compound  space group  case  theory  remark  result
Ba3V2O3S4(10-11) surface  No. 173  BaS termination above S and, on the other side, S termination above BaS  r²SCAN  -  average surface formation energy 0.68 J m⁻²; directionally averaged mean tensile surface stress f 0.0 N/m
AgIrSbO6(10-12) surface  No. 163  2 O termination above 2 O and IrSb  r²SCAN  -  sphere-integrated magnetisation of the outermost iridium atoms 0.24 Bohr magnetons
AgBi2F12  P-1  (101) surface, ending in F over F and F  r2SCAN+rVV10  -  outward relaxation of surface F atoms relative to the slab center -0.03 angstrom
Heusler Co2NbAl  Fm-3m  (100) surface, ending in half a plane of Co over NbAl  r²SCAN  -  surface energy γ 3.07 J m⁻²
τ4-FeAl3Si2  No. 60  neutral V_{Si} defect, Si-rich regime  r²SCAN  ends as Al on Si's site beside a vacancy of Al  defect formation enthalpy ΔHf 1.08 eV
Bi3SbO7  No. 2  Bi_{i} defect  r2SCAN with HSE06 band edges  -  E(3+/1+) - E_VBM 2.38 eV; E_CBM - E(3+/1+) 1.15 eV
HgP2(0001) surface  No. 160  P termination above P and Hg, from the bulk band edges  r2SCAN+rVV10  -  IP 5.44 eV
MgSe2O5  No. 60  S_{O} defect, Wyckoff position 4c at (0, 0.43, 0.25), growth conditions giving the defect its lowest formation energy  r2SCAN with HSE06 band edges  further charges may be stable  defect formation enthalpy with the Fermi energy at midgap 4.06 eV